## shorted MFM stack of RhAl(110)/o-ZrO2(001) (Pca21)/RhAl(110), 8 cation planes thick, CsCl-type RhAl strained to fit the film, abrupt single-domain model, polarization counted from cubic fluorite, polarized from bottom to top, with one O moved from the film's outermost layer into the electrode at the top interface, one per 80 Å², neutral cell
r²SCAN+rVV10 results
remark: not checked against measurements; an electrode reconstructed; the defect may be spread over several sites
shortest vacancy–Zr distance after geometry optimization: 1.85 Å
shortest vacancy–Rh distance after geometry optimization: 1.81 Å
shortest vacancy–O distance after geometry optimization: 2.45 Å
shortest vacancy–Al distance after geometry optimization: 2.09 Å
relaxed nearest-neighbour distance from the displaced O to Rh: 2.17 Å
distance from the moved O to the nearest O (after relaxation): 2.98 Å